With DFT (PBE), we obtain for RhNiAl2 in P4/mmm an elastic stiffness constant C13 of 149.3 GPa, an elastic stiffness constant C33 of 225.7 GPa, an elastic stiffness constant C44 of 112.5 GPa, a polycrystalline Poisson's ratio ν (Hill average) of 0.307, a longitudinal acoustic velocity (polycrystalline average) of 6.339 km/s and a polycrystalline shear wave velocity of 3.348 km/s.
Calculations on N₂TiZr in P4/mmm with DFT-LDA yield an elastic stiffness constant C13 of 126.0 GPa, an elastic stiffness constant C44 of 140.7 GPa, a polycrystalline Poisson's ratio ν (Hill average) of 0.246, a longitudinal acoustic velocity (polycrystalline average) of 8.957 km/s, a polycrystalline shear wave velocity of 5.198 km/s and a Debye temperature (elastic) of 783.9 K.
With DFT-LDA, we obtain for KLi2PS4 in I-42m an elastic stiffness constant C13 of 22.17 GPa, an elastic stiffness constant C33 of 44.69 GPa, an elastic stiffness constant C44 of 15.96 GPa, a polycrystalline Poisson's ratio ν (Hill average) of 0.285, a longitudinal acoustic velocity (polycrystalline average) of 5.199 km/s and a polycrystalline shear wave velocity of 2.851 km/s.
With r2SCAN meta-GGA, we obtain for C₂WZr in P4/mmm (on the lattice of ZrTaC2) an elastic stiffness constant C13 of 106.2 GPa, an elastic stiffness constant C33 of 534.0 GPa, an elastic stiffness constant C44 of 172.1 GPa, a polycrystalline Poisson's ratio ν (Hill average) of 0.213, a longitudinal acoustic velocity (polycrystalline average) of 6.873 km/s and a polycrystalline shear wave velocity of 4.152 km/s.
Calculations on HgS₂Zn in P3m1 with DFT (PBEsol) yield an elastic stiffness constant C13 of 47.90 GPa, an elastic stiffness constant C33 of 127.9 GPa and an elastic stiffness constant C44 of 19.84 GPa.
With DFT (PBE), we obtain for Br₂Li₄SrTe₂ in P4/mmm an elastic stiffness constant C13 of 12.20 GPa, an elastic stiffness constant C33 of 39.35 GPa and an elastic stiffness constant C44 of 2.37 GPa.
Calculations on Al₂AsP in R3m with DFT (PBE) yield an elastic stiffness constant C13 of 37.35 GPa, an elastic stiffness constant C33 of 149.3 GPa and an elastic stiffness constant C44 of 38.26 GPa.
Calculations on Ge₅Si₄Sn in I4̄ with GFN1-xTB (tight binding) yield an elastic stiffness constant C13 of 58.75 GPa, an elastic stiffness constant C33 of 112.7 GPa, an elastic stiffness constant C44 of 44.77 GPa, a polycrystalline Poisson's ratio ν (Hill average) of 0.294, a Vickers hardness (empirical model) of 5.497 GPa and a longitudinal acoustic velocity (polycrystalline average) of 5.495 km/s.
With DFT-LDA, we obtain for GaInSe₂ in P4/mmm an elastic stiffness constant C13 of 41.96 GPa, an elastic stiffness constant C33 of 123.5 GPa, an elastic stiffness constant C44 of 20.24 GPa, a polycrystalline Poisson's ratio ν (Hill average) of 0.330, a longitudinal acoustic velocity (polycrystalline average) of 3.991 km/s and a polycrystalline shear wave velocity of 2.011 km/s.
Calculations on Mg₃S₂Se₃TeZn₃ in P31m with DFT (PBE) yield an elastic stiffness constant C13 of 32.23 GPa, an elastic stiffness constant C33 of 91.12 GPa, an elastic stiffness constant C44 of 16.57 GPa, a polycrystalline Poisson's ratio ν (Hill average) of 0.326, a longitudinal acoustic velocity (polycrystalline average) of 4.467 km/s and a polycrystalline shear wave velocity of 2.269 km/s.
Calculations on C₂TaV in P4/mmm with r2SCAN meta-GGA yield an elastic stiffness constant C13 of 125.8 GPa, an elastic stiffness constant C33 of 711.5 GPa and an elastic stiffness constant C44 of 196.7 GPa.
Calculations on Sc2LuAlO6 in P-6m2 with DFT (PBEsol) yield an elastic stiffness constant C13 of 110.7 GPa, an elastic stiffness constant C33 of 257.5 GPa, an elastic stiffness constant C44 of 81.92 GPa, a polycrystalline Poisson's ratio ν (Hill average) of 0.332, a longitudinal acoustic velocity (polycrystalline average) of 6.957 km/s and a polycrystalline shear wave velocity of 3.490 km/s.